Compound  Symmetry  Case  Functional  Remark  Result
Nb$_{4}$Ta$_{2}$C$_{3}$  C2/m, No. 12  C2/m order with 50% unlike pairs  WC  -  density of states within about 0.2 eV of the Fermi level 0.323 states/eV per atom
NiAs-type AlP  -  -  r²SCAN  -  density of states within about 0.2 eV of the Fermi level 0.117 states/eV per atom
BiAlPAs  P3m1  -  r²SCAN+D3(BJ)  -  density of states within about 0.2 eV of the Fermi level 0.102 states/eV per atom
Fe3Ni5Zn2  P4/mmm  +6.75% shear strain between [100] and [001]  PBE  -  density of states within about 0.2 eV of the Fermi level 0.598 states/eV per atom; spin polarisation near the Fermi level -37.89 %; largest spin moment on one atom 2.679 μB; energy relative to the unstrained cell 18.91 meV/atom; shear stress 7.692 GPa
A15 V3Ge  Pm-3n  +1.5% uniaxial strain along [001], other dimensions held  PBE  -  density of states within about 0.2 eV of the Fermi level 1.447 states/eV per atom; energy relative to the unstrained cell 1.827 meV/atom; uniaxial stress, positive in tension 3.672 GPa
L12 Ni$_{3}$Pt  Pm$\bar{3}$m, No. 221  -  PBE  -  density of states within about 0.2 eV of the Fermi level 1.621 states/eV per atom; mean Fermi velocity 2.549 10⁵ m/s; spin polarisation near the Fermi level -67.72 %; largest spin moment on one atom 0.754 μB
MoCoSr$_{2}$O$_{6}$  Fm$\bar{3}$m, No. 225  at 2 GPa  rSCAN  -  density of states within about 0.2 eV of the Fermi level 0.390 states/eV per atom; spin polarisation near the Fermi level -100 %; largest spin moment on one atom 2.742 μB
Ni3Cu  Pmmm  -  AM05  -  density of states within about 0.2 eV of the Fermi level 1.438 states/eV per atom; mean Fermi velocity 1.939 10⁵ m/s; spin polarisation near the Fermi level -71.52 %; largest spin moment on one atom 0.523 μB
B2 AlCo  Pm$\bar{3}$m, No. 221  -  WC  -  density of states within about 0.2 eV of the Fermi level 0.402 states/eV per atom
ReSnS$_{4}$  P$\bar{6}$m2, No. 187  -  optB88-vdW  -  density of states within about 0.2 eV of the Fermi level 0.383 states/eV per atom; elastic constant C11 154.7 GPa; elastic constant C12 81.72 GPa; elastic constant C13 11.96 GPa; elastic constant C33 48.51 GPa; elastic constant C44 -57.86 GPa
MnPd$_{2}$Co  Cm, No. 8  -  revPBE  -  density of states within about 0.2 eV of the Fermi level 0.744 states/eV per atom; mean Fermi velocity 3.274 10⁵ m/s; spin polarisation near the Fermi level -62.30 %; largest spin moment on one atom 3.872 μB
NbWCSi  R3m, No. 160  -  r²SCAN  -  density of states within about 0.2 eV of the Fermi level 0.767 states/eV per atom; mean Fermi velocity 4.036 10⁵ m/s
NbW2CN2  P-6m2  -0.8% biaxial strain in the (0001) plane  PBE+SOC  -  density of states within about 0.2 eV of the Fermi level 0.278 states/eV per atom
MoNbS$_{4}$  -  two-dimensional crystal  MS2  -  density of states within about 0.2 eV of the Fermi level 0.433 states/eV per atom
C15 Mo$_{2}$Zr  Fd$\bar{3}$m, No. 227  +0.8% uniaxial strain along [110]  LDA  -  density of states within about 0.2 eV of the Fermi level 0.563 states/eV per atom
OsZnSrO$_{4}$  I4mm, No. 107  at 1.5 GPa  AM05  -  density of states within about 0.2 eV of the Fermi level 0.425 states/eV per atom
Ga$_{4}$Pt  Ccce, No. 68  -  r²SCAN  doubtful: this method may have relaxed the cell to another structure than the given one  density of states within about 0.2 eV of the Fermi level 0.349 states/eV per atom
Ni$_{3}$ISn$_{2}$N  R3m, No. 160  -  rSCAN  -  density of states within about 0.2 eV of the Fermi level 0.438 states/eV per atom
NbSTe  P-6m2  on the lattice of TiSTe  LDA  -  density of states within about 0.2 eV of the Fermi level 1.125 states/eV per atom
Sn$_{2}$Mg$_{2}$STe$_{3}$  Pmmm, No. 47  +4.5% biaxial strain in the (001) plane  PBE  -  density of states within about 0.2 eV of the Fermi level 0.090 states/eV per atom
NbPSe  Immm, No. 71  -  r²SCAN  -  density of states within about 0.2 eV of the Fermi level 0.409 states/eV per atom
KNa3Ga6  I4mm  -3% biaxial strain in the (001) plane  PBEsol  doubtful: the k-mesh, or the interpolation on it, may be too coarse  density of states within about 0.2 eV of the Fermi level 0.074 states/eV per atom
WTaCN  Pmm2, No. 25  -1.5% uniaxial strain along [001]  PBE  -  density of states within about 0.2 eV of the Fermi level 0.084 states/eV per atom; energy relative to the unstrained cell 4.407 meV/atom; uniaxial stress, positive in tension -8.834 GPa
ordered TiSi$_{0.5}$Ge$_{0.5}$  P2/m, No. 10  -1.5% biaxial strain in the (001) plane  WC  -  density of states within about 0.2 eV of the Fermi level 0.561 states/eV per atom
ZrSi$_{3}$C$_{3}$Sn  P3m1, No. 156  -  PBE  -  density of states within about 0.2 eV of the Fermi level 0.278 states/eV per atom
Cr2CN  P-6m2  -1.5% uniaxial strain along [0001]  RPBE  -  density of states within about 0.2 eV of the Fermi level 0.480 states/eV per atom
ordered Si$_{0.5}$Ge$_{0.5}$  I$\bar{4}$m2, No. 119  -  WC  -  density of states within about 0.2 eV of the Fermi level 0.363 states/eV per atom
ReSTe  P6$_{3}$mc, No. 186  -  r²SCAN  -  density of states within about 0.2 eV of the Fermi level 0.747 states/eV per atom
MgCu$_{3}$  P$\bar{3}$m1, No. 164  at 2 GPa  LDA  -  density of states within about 0.2 eV of the Fermi level 0.287 states/eV per atom; mean Fermi velocity 9.721 10⁵ m/s
ordered WGe$_{0.5}$Si$_{1.5}$  Amm2, No. 38  -1.5% biaxial strain in the (001) plane  PBE  -  density of states within about 0.2 eV of the Fermi level 0.127 states/eV per atom
PbAg$_{2}$Si  P6$_{3}$/mmc, No. 194  -  r²SCAN  -  density of states within about 0.2 eV of the Fermi level 0.316 states/eV per atom
ordered Ta$_{0.5}$Nb$_{0.5}$Al$_{3}$  C2/m, No. 12  at 4 GPa  LDA  -  density of states within about 0.2 eV of the Fermi level 0.130 states/eV per atom